Simulation summary

With HSE06 on r2SCAN geometries, we obtain for a Zn atom (bonded to 4 O; 3.28 Å from the defect) at interstitial H (charge -1; as a hydroxyl; nearest metals Zn at 2.6 Å, In at 2.7 Å, In at 2.7 Å, In at 2.8 Å and Zn at 3.0 Å) in amorphous InGaZnO_x (In/Ga/Zn molar ratio 2/1/2) (remark: such values missed their lab check; a learned potential made the glass; metals trap two of the electrons, and in HSE06 such forms are almost never as stable as charge +1; includes a lasting rearrangement of the glass) a C_Q (e²qQ/h) of ⁶⁷Zn of 31.9 MHz.
Calculations on a Zn atom (bonded to 4 O; 2.54 Å from the defect) at an O vacancy (charge +2; the missing O was bonded to 1 Ga and 3 Zn; nearest metals Zn at 2.1 Å, Ga at 2.3 Å, Zn at 2.5 Å, Zn at 2.6 Å and Zn at 3.1 Å) in amorphous InGaZnO_x (In/Ga/Zn molar ratio 1/3/6) with LAK on r2SCAN geometries (remark: such values missed their lab check; a learned potential made the glass; includes a lasting rearrangement of the glass) yield a C_Q (e²qQ/h) of ⁶⁷Zn of 32.1 MHz.
With r²SCAN, we obtain for a Zn atom (neighbours O at 1.91, 1.93 and 1.99 Å; H at 1.66 Å; nearest metal Zn at 2.74 Å; 1.66 Å from the defect) at an O vacancy holding one H (charge -1; as H on metal; the missing O was bonded to 2 In and 2 Zn; nearest metals Zn at 1.5 Å, Zn at 2.1 Å, In at 2.5 Å, In at 2.5 Å and In at 2.9 Å) in amorphous InGaZnO_x (In/Ga/Zn molar ratio 2/1/1) (remark: such values missed their lab check; a learned potential made the glass; it may ionize in a larger cell; metals trap two of the electrons, and in HSE06 such forms are almost never as stable as charge +1; includes a lasting rearrangement of the glass; the sign means little, as η is near 1) a C_Q (e²qQ/h) of ⁶⁷Zn of -6.4 MHz and a quadrupolar asymmetry parameter η_Q of 0.96.
With r²SCAN, we obtain for a Zn atom (bonded to 4 O; 3.73 Å from the defect) at interstitial H (charge +1; as a hydroxyl; nearest metals Zn at 2.4 Å, Zn at 2.4 Å, In at 2.5 Å, Zn at 2.8 Å and In at 2.9 Å) in amorphous InGaZnO_x (In/Ga/Zn molar ratio 5/1/6) (remark: such values missed their lab check; a learned potential made the glass) a C_Q (e²qQ/h) of ⁶⁷Zn of -12.7 MHz and a quadrupolar asymmetry parameter η_Q of 0.84.
Calculations on a Zn atom (bonded to 4 O; 3.83 Å from the defect) at an O vacancy holding one H (charge -1; as H on metal; the missing O was bonded to 2 In, 1 Ga and 1 Zn; nearest metals Zn at 2.1 Å, Ga at 2.2 Å, In at 2.6 Å, Ga at 3.2 Å and In at 3.2 Å) in amorphous InGaZnO4 of low density (4.75 g/cm³) with r²SCAN (remark: such values missed their lab check; a learned potential made the glass; it may ionize in a larger cell; metals trap two of the electrons, and in HSE06 such forms are almost never as stable as charge +1; includes a lasting rearrangement of the glass) yield a C_Q (e²qQ/h) of ⁶⁷Zn of 29.4 MHz and a quadrupolar asymmetry parameter η_Q of 0.22.
With r²SCAN, we obtain for a Zn atom (bonded to 3 O; to 4 O without the defect; 3.78 Å from the defect) at interstitial H (charge -1; as a hydroxyl; nearest metals Ga at 2.3 Å, Zn at 2.4 Å, Zn at 2.5 Å, Ga at 2.6 Å and In at 2.8 Å) in amorphous InGaZnO_x (In/Ga/Zn molar ratio 1/1/2) (remark: such values missed their lab check; a learned potential made the glass; metals trap two of the electrons, and in HSE06 such forms are almost never as stable as charge +1; includes a lasting rearrangement of the glass; the sign means little, as η is near 1) a C_Q (e²qQ/h) of ⁶⁷Zn of 12.0 MHz and a quadrupolar asymmetry parameter η_Q of 0.96.
Calculations on a Zn atom (neighbours O at 1.95, 2.00 and 2.21 Å; H at 1.58 Å; nearest metal Ga at 3.11 Å; 1.58 Å from the defect) at interstitial H (charge -1; as H on metal; nearest metals Zn at 1.6 Å, Ga at 2.2 Å, Ga at 2.4 Å, Ga at 2.9 Å and Ga at 3.0 Å) in amorphous oxide of Ga and Zn in the atomic ratio 1:1 with r²SCAN (remark: such values missed their lab check; a learned potential made the glass; usually not the lowest form at this charge) yield a C_Q (e²qQ/h) of ⁶⁷Zn of 29.2 MHz and a quadrupolar asymmetry parameter η_Q of 0.84.
With r2SCAN with semicore states, we obtain for a Zn atom (bonded to 4 O at 1.95 to 2.00 Å) in amorphous InGaZnO_x (In/Ga/Zn molar ratio 5/1/3) (quenched structure 1, no defects) (remark: such values missed their lab check; a learned potential made the glass) a C_Q (e²qQ/h) of ⁶⁷Zn of 16.8 MHz.
With HSE06 on r2SCAN geometries, we obtain for a Zn atom (bonded to 4 O at 1.93 to 2.07 Å) in amorphous InGaZnO_x (In/Ga/Zn molar ratio 1/1/4) (quenched structure 4, no defects) (remark: such values missed their lab check; a learned potential made the glass) a C_Q (e²qQ/h) of ⁶⁷Zn of 23.0 MHz.
Calculations on a Zn atom (bonded to 4 O; 2.47 Å from the defect) at interstitial H (charge +1; as a hydroxyl; nearest metals Zn at 2.5 Å, Zn at 2.5 Å, Zn at 2.5 Å, Ga at 3.2 Å and Ga at 3.2 Å) in amorphous InGaZnO_x (In/Ga/Zn molar ratio 1/2/1) with HSE06 on r2SCAN geometries (remark: such values missed their lab check; a learned potential made the glass) yield a C_Q (e²qQ/h) of ⁶⁷Zn of 24.8 MHz.
Calculations on a Zn atom (bonded to 4 O at 1.91 to 2.03 Å) in amorphous Ga-Zn oxide (Ga:Zn = 1:5) (defect-free, quenched sample 1) with LAK on r2SCAN geometries (remark: such values missed their lab check; a learned potential made the glass) yield a C_Q (e²qQ/h) of ⁶⁷Zn of 13.9 MHz.
Calculations on a Zn atom (bonded to 4 O; 3.79 Å from the defect) at interstitial H (charge -1; as H on metal; nearest metals Zn at 1.7 Å, In at 1.9 Å, Zn at 2.5 Å, Zn at 3.2 Å and In at 3.3 Å) in amorphous In-Zn oxide (In:Zn = 1:1) with r²SCAN (remark: such values missed their lab check; a learned potential made the glass; usually not the lowest form at this charge) yield a C_Q (e²qQ/h) of ⁶⁷Zn of -21.6 MHz and a quadrupolar asymmetry parameter η_Q of 0.36.
Calculations on a Zn atom (bonded to 4 O; 2.29 Å from the defect) at an O vacancy holding one H (charge -1; as H on metal; the missing O was bonded to 3 In and 1 Zn; nearest metals In at 1.7 Å, In at 2.1 Å, In at 2.5 Å, In at 2.7 Å and Zn at 3.7 Å) in amorphous InGaZnO_x (In/Ga/Zn molar ratio 3/1/2) with LAK on r2SCAN geometries (remark: such values missed their lab check; a learned potential made the glass; it may ionize in a larger cell; metals trap two of the electrons, and in HSE06 such forms are almost never as stable as charge +1) yield a C_Q (e²qQ/h) of ⁶⁷Zn of -22.5 MHz.
With LAK on r2SCAN geometries, we obtain for a Zn atom (bonded to 5 O; 2.89 Å from the defect) at interstitial H (charge -1; as a hydroxyl; nearest metals Zn at 2.3 Å, Zn at 2.4 Å, Zn at 2.5 Å, Zn at 2.7 Å and Zn at 2.9 Å) in amorphous oxide of In and Zn in the atomic ratio 1:3 (remark: such values missed their lab check; a learned potential made the glass; it may ionize in a larger cell; metals trap two of the electrons, and in HSE06 such forms are almost never as stable as charge +1; includes a lasting rearrangement of the glass) a C_Q (e²qQ/h) of ⁶⁷Zn of 24.9 MHz.
With LAK on r2SCAN geometries, we obtain for a Zn atom (bonded to 4 O at 1.91 to 2.06 Å) in amorphous In-Ga-Zn oxide (In:Ga:Zn = 10:1:1) (defect-free, quenched sample 3) (remark: such values missed their lab check; a learned potential made the glass; the sign means little, as η is near 1) a C_Q (e²qQ/h) of ⁶⁷Zn of -19.1 MHz.
With HSE06 on r2SCAN geometries, we obtain for a Zn atom (bonded to 4 O at 1.92 to 2.15 Å) in amorphous InGaZnO_x (In/Ga/Zn molar ratio 4/2/3) (quenched structure 4, no defects) (remark: such values missed their lab check; a learned potential made the glass) a C_Q (e²qQ/h) of ⁶⁷Zn of -27.9 MHz.
With HSE06 on r2SCAN geometries, we obtain for a Zn atom (bonded to 4 O; 3.45 Å from the defect) at an O vacancy holding one H (charge +1; as H on metal; the missing O was bonded to 2 Ga and 1 Zn; nearest metals Ga at 1.8 Å, Zn at 1.9 Å, Zn at 2.5 Å, Ga at 3.2 Å and Zn at 3.6 Å) in amorphous oxide of Ga and Zn in the atomic ratio 1:2 (remark: such values missed their lab check; a learned potential made the glass; includes a lasting rearrangement of the glass) a C_Q (e²qQ/h) of ⁶⁷Zn of -18.3 MHz.
Calculations on a Zn atom (bonded to 4 O at 1.96 to 2.05 Å) in amorphous oxide of In and Zn in the atomic ratio 2:1 (quenched structure 2, no defects) with r2SCAN with semicore states (remark: such values missed their lab check; a learned potential made the glass) yield a C_Q (e²qQ/h) of ⁶⁷Zn of 9.5 MHz.
With LAK on r2SCAN geometries, we obtain for a Zn atom (bonded to 4 O at 1.92 to 2.07 Å) (the highest in coupling of 3 such) in amorphous InGaZnO_x (In/Ga/Zn molar ratio 2/1/3) (quenched structure 2, no defects) (remark: such values missed their lab check; a learned potential made the glass) a C_Q (e²qQ/h) of ⁶⁷Zn of 24.4 MHz.